V4SiS8 in F-43m, on the lattice of V4SiSe8; DFT (PBEsol) (remark: without LO-TO splitting); ω_max(Γ): 444 cm-1
Bi1 Na1 O6 Sc2 in R3, at 8 GPa; DFT (PBEsol) (remark: without LO-TO splitting); ω_max(Γ): 682 cm-1
B2 TiCo, (110)-plane biaxial strain: +3%, cell clamped out of plane; MEAM (force field) (remark: without LO-TO splitting); ω_max(Γ): 307 cm-1
TiGeP2O in Cc; DFT (PBEsol) (remark: without LO-TO splitting); ω_max(Γ): 717 cm-1
As1 Ga4 P3 in P3m1, (112̄0) in-plane biaxial strain of +0.5%; r2SCAN meta-GGA (remark: without LO-TO splitting); ω_max(Γ): 378 cm-1
Al1 B3 P2 Sb2 in Cmm2; DFT (PBEsol) (remark: without LO-TO splitting); ω_max(Γ): 620 cm-1
Al1 Ir2 Mg1 in P4/mmm; HSE03 (remark: without LO-TO splitting); ω_max(Γ): 393 cm-1
K1 Na1 P1 Rb1 in P6₃mc; HISS (remark: without LO-TO splitting); ω_max(Γ): 192 cm-1